| Compound | Symmetry | Method | Result |
|---|---|---|---|
| triclinic manganese gold fluoride (MnAu₂F₈) | P-1, No. 2 | r2SCAN+U+rVV10 | electron mass (at 5° from [01−1]) 1.6 m_e; electron mass (at 3° from a) 5.4 m_e |
| miassite (Rh₁₇S₁₅) | - | r²SCAN | shear modulus 77.5 GPa; Young's modulus 202 GPa; Poisson ratio 0.31; density 7.53 g/cm³; hydrostatic bulk modulus 174 GPa; universal anisotropy index 0.06 |
| cubic manganese gallium nitride (Mn₃GaN) | Pm-3m, No. 221 | r²SCAN | computed band gap 0.00 eV |
| monoclinic Al₂GeS₄ | C2/m, No. 12 | r²SCAN | gap slope with pressure -34.7 meV/GPa; computed gap slope with log volume 2.38 eV; computed least direct gap slope with log volume 5.02 eV; hydrostatic bulk modulus 68.5 GPa |
| rhombohedral UNH | R-3m, No. 166 | r²SCAN | net moment 0.67 μB/atom |
| tetragonal Sr₃Cu₂O₄Br₂ | I4/mmm, No. 139 | r2SCAN+rVV10 | electron mass (in the ab plane) 0.64 m_e |
| tetragonal Zr-Co-Rh compound Zr₃Co₂Rh | P4/mmm, No. 123 | r2SCAN + SOC | orbital moments (spins along c, Co) 0.052 μB; orbital moments (spins along c, Rh) 0.001 μB; orbital moments (spins along a, Co) 0.052 μB; orbital moments (spins along a, Rh) 0.007 μB |
| monoclinic cobalt niobium telluride (CoNbTe₂) | P2₁/c, No. 14 | r2SCAN+rVV10 | states at the Fermi level per eV per atom of its element (Co 3d) 0.67; states at the Fermi level per eV per atom of its element (Nb 4d) 0.80; states at the Fermi level per eV per atom of its element (Te 5s) 0.007; states at the Fermi level per eV per atom of its element (Te 5p) 0.15 |